DFT results

[LDA] PdGa3Sn in P21/m, (010) slab, slab thickness = 7.8 Å (remark: doubtful: it includes the strain energy of another functional's geometry): surface energy = 0.85 J/m2
[HSE06] LaMoO4 in C2/c, (010) slab, slab thickness = 17.2 Å (remark: doubtful: it includes the strain energy of another functional's geometry): surface energy = 0.72 J/m2
[SOGGA] Ta5WRu4 in P4/mmm, (110) slab, slab thickness = 9.0 Å (remark: doubtful: it includes the strain energy of another functional's geometry): surface energy = 2.66 J/m2
[r2SCAN] wurtzite-derived Mg2SbN3 in Cmc21, (100) surface, 5.1 Å film: surface energy = 1.43 J/m2
[HSE12] ZnAs2 in P21/c, (001) surface, 3.9 Å film (remark: doubtful: it includes the strain energy of another functional's geometry): surface energy = 0.53 J/m2
[r2SCAN] SrRhNiSb2 in P4/nmm, (100) slab, slab thickness = 6.7 Å: surface energy = 0.79 J/m2
[SOGGA] Y2SnC in R-3m, (11-20) slab, slab thickness = 7.2 Å (remark: doubtful: it includes the strain energy of another functional's geometry): surface energy = 1.31 J/m2
[TM] Cu8Al in I4/mmm, (100) slab, slab thickness = 7.6 Å (remark: doubtful: it includes the strain energy of another functional's geometry): surface energy = 2.15 J/m2
[rev-vdW-DF2] Si4CGe3 in P3m1, (11-20) slab, slab thickness = 7.4 Å (remark: doubtful: it includes the strain energy of another functional's geometry): surface energy = 0.65 J/m2
[PBEsol] Li2TeS3 in P21/c, (010) surface, 17.0 Å film: surface energy = 0.46 J/m2
[HSE06] Pt3Cu4 in I4/mmm, (100) surface, 6.8 Å film (remark: doubtful: it includes the strain energy of another functional's geometry): surface energy = 1.68 J/m2
[r2SCAN] Rh8Al in I4/mmm, (110) slab, slab thickness = 22.7 Å: surface energy = 2.38 J/m2
[r2SCAN] MgZrN2 in I41/amd, (110) surface, 4.7 Å film: surface energy = 3.08 J/m2
[WC] TaCu2Al in P4mm, (110) surface, 9.9 Å film (remark: doubtful: it includes the strain energy of another functional's geometry): surface energy = 2.32 J/m2
[r2SCAN+SOC] Cd2Hg2STe3 in R3m, (11-20) slab, slab thickness = 9.0 Å (remark: doubtful: it includes the strain energy of another functional's geometry): surface energy = 0.16 J/m2
[r2SCAN] Mg6AuGa in I4/mmm, (100) slab, slab thickness = 4.9 Å: surface energy = 0.68 J/m2
[HSEsol] TiAu2Zn2 in Cmcm, (010) surface, 8.6 Å film (remark: doubtful: it includes the strain energy of another functional's geometry): surface energy = 1.33 J/m2
[HSE06] CaRuIrSi2 in I-4m2, (100) slab, slab thickness = 8.2 Å (remark: doubtful: it includes the strain energy of another functional's geometry): surface energy = 2.12 J/m2
[BEEF-vdW] LaNiSiN in P4/nmm, (100) slab, slab thickness = 7.6 Å (remark: doubtful: it includes the strain energy of another functional's geometry): surface energy = 1.52 J/m2
[MACE-MPA-0 (machine-learned potential)] Ta2Mo in P-3m1, (10-10) slab, slab thickness = 11.9 Å: surface energy = 2.80 J/m2
[HSE06] Hf2InN in R3m, (11-20) slab, slab thickness = 9.6 Å (remark: doubtful: it includes the strain energy of another functional's geometry): surface energy = 1.81 J/m2
[r2SCAN] ScZr4Cu in P4/mmm, (110) slab, slab thickness = 6.7 Å: surface energy = 1.58 J/m2
[PBEsol] TiPdAu2 in Pmmn, (100) slab, slab thickness = 9.4 Å: surface energy = 1.52 J/m2
[PBEsol] BiTeS in C2/m, (110) slab, slab thickness = 4.1 Å: surface energy = 0.25 J/m2
[SevenNet-0 (machine-learned potential)] Ir3Zn2Ga in Cmmm, (010) slab, slab thickness = 6.4 Å: surface energy = 1.65 J/m2
[PBEsol] NiAu6Cu5 in Immm, (001) slab, slab thickness = 17.9 Å: surface energy = 1.42 J/m2
[LDA] Ta5Ru in Cmmm, (010) slab, slab thickness = 20.5 Å (remark: doubtful: it includes the strain energy of another functional's geometry): surface energy = 3.21 J/m2
[MACE-MPA-0 (machine-learned potential)] Ba3Pd3Cu in C2/m, (001) slab, slab thickness = 14.9 Å: surface energy = 0.45 J/m2
[vdW-DF2] Zr3Ti2Ag in P4/mmm, (101) slab, slab thickness = 11.9 Å (remark: doubtful: it includes the strain energy of another functional's geometry): surface energy = 1.34 J/m2
[PET-MAD-S 1.6 (machine-learned potential)] ZnGeN2 in R3m, (11-20) surface, 8.0 Å film: surface energy = 1.38 J/m2
[PBEsol] Ba2Pt2Al in R-3m, (10-10) slab, slab thickness = 5.0 Å (remark: doubtful: the cells may differ in a second way, such as a distortion that only some of them made, so their differences needn't come from the stated change): surface energy = 0.81 J/m2
[r2SCAN+SOC] LaRuIn in P-62m, (10-10) slab, slab thickness = 6.4 Å (remark: doubtful: it includes the strain energy of another functional's geometry): surface energy = 0.97 J/m2